Calculated properties

When LaYTa<sub>2</sub>O<sub>8</sub> (Cm, monoclinic) (1:1 superlattice) is calculated with SevenNet-l3i5 (machine-learned potential), the Voigt–Reuss–Hill shear modulus is 60.45 GPa, the E<sub>VRH</sub> is 153.1 GPa, the Γ-point frequency of the computational cell's topmost phonon branch is 841.5 cm-1, the Hill-averaged Poisson ratio is 0.266, the longitudinal sound velocity v<sub>l</sub> (polycrystalline) is 5.137 km s⁻¹ and the transverse acoustic velocity v<sub>T</sub> in polycrystalline form is 2.899 km s⁻¹.
We ran HSE06 on BaSrMg<sub>2</sub>P<sub>2</sub>H<sub>2</sub> (P3m1, trigonal) (2:2 superlattice) and found that its average volume per atom is 20.0 A^3/atom.
We ran r2SCAN on HfZrCS (P-6m2, hexagonal) and found that its average volume per atom is 15.2 A^3/atom.
We ran MACE-MPA-0 (machine-learned potential) on BaSrO<sub>4</sub> (C2/m, monoclinic) (1:1 superlattice) and found that its average volume per atom is 16.1 A^3/atom.
When AcHClI (R3m, rhombohedral) is calculated with HSE03, the theoretical energy gap is 4.66 eV.
When CrNi<sub>3</sub> (P4/mmm, tetragonal) is calculated with PET-OMat-S (machine-learned potential), the bulk modulus is 208 GPa.
We ran PBEsol+D3(BJ) on SnSeS (I212121) (1 + 1 superlattice) (remark: doubtful) and found that its hole effective mass (harmonic mean over directions) is 0.585 m₀.
When Hf<sub>2</sub>CoPt (P2<sub>1</sub>/m, monoclinic) is calculated with N12 (remark: doubtful: it includes the strain energy of another functional's geometry), the formation enthalpy is -0.76 eV atom⁻¹.
When NbPd4 (I4/m) is calculated with HSE06, the theoretical energy gap is 0.00 eV.
We ran PET-OMat-S (machine-learned potential) on HgIn<sub>2</sub>S<sub>4</sub> (I-4, tetragonal) and found that its formation enthalpy is -0.45 eV atom⁻¹.
We ran v2-sregTM on Ti2AgAu (P2/m) (2 + 2 superlattice) and found that its theoretical energy gap is 0.00 eV.
We ran PET-MAD-S 1.6 (machine-learned potential) on BaSr<sub>3</sub>In<sub>4</sub>As<sub>2</sub>P<sub>2</sub> (Cm, monoclinic) (2:2 superlattice) and found that its formation enthalpy is -0.86 eV atom⁻¹.
We ran PET-OMat-S (machine-learned potential) on YScN<sub>2</sub> (P4/mmm, tetragonal) (3:3 superlattice) and found that its formation enthalpy is -1.82 eV atom⁻¹.
When CuNi (P-3m1, trigonal) (2:2 superlattice) is calculated with CHGNet 0.3.0 (machine-learned potential), the average volume per atom is 11.2 A^3/atom.
When Co2NiCuAl2In2 (Pm) (2 + 2 superlattice) is calculated with HSE06, the theoretical energy gap is 0.00 eV.
We ran PBEsol on CoRuCuAl<sub>2</sub> (Pmn2<sub>1</sub>, orthorhombic) (2:2 superlattice) and found that its net spin moment is 0.03 μB/atom.
When a two-dimensional crystal of Ni<sub>2</sub>AsSe<sub>2</sub> is calculated with r2SCAN+D3(BJ), the formation enthalpy is -0.27 eV atom⁻¹.
We ran PBEsol on Li<sub>3</sub>AgH<sub>4</sub>S<sub>4</sub> (P2, monoclinic) and found that its theoretical energy gap is 2.64 eV.
We ran PBEsol on SnGeO<sub>4</sub> (P-42<sub>1</sub>m, tetragonal) (2:2 superlattice) and found that its Voigt–Reuss–Hill shear modulus is 105.1 GPa, its E<sub>VRH</sub> is 269.2 GPa, its Hill-averaged Poisson ratio is 0.281, its longitudinal sound velocity v<sub>l</sub> (polycrystalline) is 7.258 km s⁻¹, its transverse acoustic velocity v<sub>T</sub> in polycrystalline form is 4.004 km s⁻¹ and its θ<sub>D</sub> from the mean sound velocity is 601.3 K.
When Ca<sub>2</sub>LiCdGa<sub>6</sub> (P-4m2, tetragonal) (2:2 superlattice) is calculated with PBEsol, the near-Fermi-level density of states (DOS, window half-width ≈ 0.4 eV) is 0.297 states/eV per atom.
When Ba2Mg4CoPt (Amm2) (1 + 1 superlattice) is calculated with r2SCAN, the net spin moment is 0.19 μB/atom.
We ran HSE06 on ordered Ag2SiTe0.5S0.5Se2 (Cm, monoclinic) (superlattice period 1 + 1) and found that its median optical transition energy E<sub>med</sub> is 5.745 eV.
When MoAs<sub>2</sub> (P6<sub>3</sub>/mmc, hexagonal) is calculated with LAK, the optical reflectivity at a wavelength of 589 nm is 44.39 %, the real refractive index (589 nm) is 4.379, the 589 nm extinction coefficient is 1.602, the real refractive index (193 nm) is 1.421 and the 193 nm extinction coefficient is 2.624.
We ran r2SCAN+SOC on HfZrNb4N2 (P4mm) (1 + 1 superlattice) (remark: doubtful: it includes the strain energy of another functional's geometry) and found that its formation enthalpy is -0.91 eV atom⁻¹.
We ran HSE06 on Pt<sub>3</sub>Cu<sub>2</sub> (R-3m, rhombohedral) and found that its theoretical energy gap is 0.00 eV.
We ran HSE06 on FeCoC (P21212) (2 + 2 superlattice) (remark: doubtful: the cell isn't fully relaxed) and found that its average volume per atom is 9.7 A^3/atom.
When Ca<sub>2</sub>Ir<sub>3</sub>Pb (R-3m, rhombohedral) is calculated with BEEF-vdW (remark: doubtful: it includes the strain energy of another functional's geometry), the formation enthalpy is -0.22 eV atom⁻¹.
When ZrMnCoPb (F-43m) is calculated with r2SCAN (remark: not the ground state), the near-Fermi-level density of states (DOS, window half-width ≈ 0.4 eV) is 0.845 states/eV per atom, the spin polarization around the Fermi energy is -71.13 % and the largest single-site spin moment (m<sub>max</sub>) is 3.697 μB.
When BiSbNb2O8 (Cm) (1 + 1 superlattice) is calculated with SevenNet-l3i5 (machine-learned potential), the average volume per atom is 14.6 A^3/atom.
We ran PET-OMat-S (machine-learned potential) on Ta4Al3Si3 (P2/m) (1 + 1 superlattice) and found that its average volume per atom is 15.8 A^3/atom.
We ran PBEsol on BaSrCu<sub>2</sub>Ge<sub>4</sub> (Amm2, orthorhombic) (1:1 superlattice) and found that its formation enthalpy is -0.45 eV atom⁻¹.
When Fe<sub>2</sub>InS<sub>2</sub> (I4/mmm, tetragonal) is calculated with MS-PBEl, the near-Fermi-level density of states (DOS, window half-width ≈ 0.4 eV) is 0.478 states/eV per atom.